Calculations on the reaction Ta-N + H2O → Ta-OH + H-N of one molecule with one Ta-N bond in amorphous Ta3N5 (at the bond with the lowest transition state found) with PBE0-D3(BJ) on r2SCAN+rVV10 geometries (remark: barely checked against measurements; a learned potential made the glass; probably about 0.2 eV too low, to judge by coupled cluster on molecules; the search is unsure in glasses with a metal; the molecule may have easier ways to react; the attacked bond doesn't fully break) yield an activation energy relative to the molecule's lowest-energy state next to the bond of 0.12 eV.

With PBEsol, we obtain for 5-atom Ir cluster on the Mo(110) surface (putative global minimum, unreacted with the surface) (remark: the same calculation in r2SCAN+rVV10 missed its lab check) an energy released per atom when isolated adatoms aggregate into the cluster (positive if exothermic) of 0.28 eV, an adatom detachment energy (one atom, final state an isolated adatom) of 0.47 eV, an E_form per atom (vs. bulk metal) of -0.04 eV, a cluster binding energy per atom with respect to atoms in vacuum (> 0 if bound) of 8.42 eV and an energy to split into supported clusters of 3 and 2 atoms of 0.78 eV.